Computed values

Within HSE06 on r²SCAN geometries, an In atom (bonded to 5 O; to 6 O without the defect; 2.52 Å from the defect) at an O vacancy (charge +2; the missing O was bonded to 2 In and 2 Ga; nearest metals Ga at 2.0 Å, Ga at 2.3 Å, In at 2.5 Å, In at 2.5 Å and Ga at 3.0 Å) in amorphous InGaZnO<sub>4</sub> cooled from the melt at 3 K/ps (remark: such values missed their lab check, which had only other elements; a learned potential made the glass) is found to have a quadrupole coupling C_Q of ¹¹⁵In of 98 MHz.